Computed values

When Cu4Si4YZr2 [Immm] is calculated with GGA-PBE, the computed band gap is 0.0 eV.

We ran r²SCAN+D4 on P2H4 [P21/c] and found that its density is 1.35 g/cm³ and its energy above competing phases is 10 meV/atom.

We ran HSE on Al5Hf3O9N3 [I213] and found that its computed least direct gap is 2.74 eV, its density is 6.97 g/cm³ and its energy above competing phases is 183 meV/atom.

When ClO4Y2Yb [P4/mmm] is calculated with r²SCAN, the largest atomic moment is 0.90 μB, the magnetisation is 0.00 T and the lead of parallel spins over the best other order is -5 meV per magnetic atom.

We ran DD-r²SCANH with spin-orbit coupling on As2HgLi4Se8 [P-4] and found that its excess of the least direct gap over the band gap by DD-r2SCANH is 0.01 eV.

When Au5CsMnZn2 [P1] is calculated with r²SCAN, the shear modulus is 19 GPa and the Young's modulus is 51 GPa.

We ran GGA-PBE on CrCsSe2 [Fd-3m] and found that its density is 5.30 g/cm³, its energy above competing phases is 178 meV/atom and its cohesive energy is 3.13 eV/atom.

When NSnYb3 [Pm-3m] is calculated with r²SCAN, the largest atomic moment is 0.33 μB, the magnetisation is 0.00 T, the size of the spin polarisation at Fermi level is 0.0 % and the lead of parallel spins over the best other order is -19 meV per magnetic atom.

We ran r²SCAN on Mn2Ni2Ga [I4mm] and found that its formation energy is -0.3 eV/atom.

When C2Sr-II [C2/c] is calculated with HSE, the computed least direct gap is 3.83 eV.

We ran r²SCAN+rVV10 on ClFO3Si2 [P1] and found that its density is 2.03 g/cm³, its energy above competing phases is 28 meV/atom and its cohesive energy is 5.72 eV/atom.

We ran r²SCAN on Ba2GePd2 [Fdd2] and found that its net magnetic moment is 0.0 μB/atom.